Simulation summary

Q: What does HSE06 on r²SCAN+rVV10 geometries give for monoclinic (P21/c) ZrO2 with Gd on 6.25% of the cation sites and F on 3.12% of the anion sites (stress-free, one quasi-random Zr30Gd2O62F2 cell) (remark: not checked against measurements; 4f levels left out)?
A: The theoretical bandgap energy (counting any defect levels) is 5.30 eV.

Task: estimate the HSE06 hybrid DFT result for tetragonal (P42/nmc) HfO2 with La on 12.5% of the cation sites and compensating vacancies on 3.12% of the O sites, with the dopants clustered on neighbouring sites (Hf$_{28}$La$_4$O$_{62}$ supercell, zero stress) (remark: not checked against measurements; the tetragonal cell is distorted, and is tetragonal only on average).
Answer: theoretical bandgap energy (counting any defect levels) 5.73 eV